When CuNa₂F₄(0 1 0) (P2₁/c) (4.6 Å thick film) is calculated with GGA-PBEsol, the mean distance to the closest neighbouring atom is 1.993 Å, the z_max − z_min of the slab's atomic positions is 2.787 Å and the shortest nearest-neighbor distance is 1.885 Å.